DFT results

According to B3LYP-D4/C-PCM with 12 explicit outer waters, the monocation [FeI(H2O)5]⁺ in water solution (octahedral, S = 2) has a mean bond length from Fe to I of 2.975 Å, a mean bond length from Fe to water of 2.162 Å, a number of hydrogen bonds donated to the outer waters of 9 and a number of hydrogen bonds accepted from the outer waters of 6.